Q: What does harmonic transition-state theory on RPBE//rev-vdW-DF2 give for the reaction Mo((CH3)3CN)2Cl2* → Mo((CH3)3CN)Cl2* + (CH3)3CN* on Mo(110) precovered with 11.4 H per nm² (1.75 nm² cell) (remark: may be too fast, as any rise to the separated fragments isn't counted)?
A: The log10 of the forward rate coefficient in s⁻¹ at 200 °C is 2.0, the log10 of the forward rate coefficient in s⁻¹ at 300 °C is 3.7, the log10 of the forward rate coefficient in s⁻¹ at 400 °C is 4.9 and the log10 γ (reaction probability per gas-phase collision with the surface, no blocking by the layer, 300 °C) is -10.0.

Q: What does harmonic transition-state theory on rev-vdW-DF2 give for the reaction Ir(cod)(Cp)* → Ir(cyclo[CCH2CH2CHCHCH2CH2CH])(Cp)* + H* on Ir(211) precovered with 7.7 NH per nm² (1.82 nm² cell, cod: 1,5-cyclooctadiene) (remark: this method missed its lab check on clean surfaces' barriers; an adsorbate's ring lies on the surface, and has nearly left its metal; may be too fast, as any rise to the separated fragments isn't counted)?
A: The log10 of the forward rate coefficient in s⁻¹ at 200 °C is 4.4, the log10 of the forward rate coefficient in s⁻¹ at 300 °C is 6.2 and the log10 of the forward rate coefficient in s⁻¹ at 400 °C is 7.4.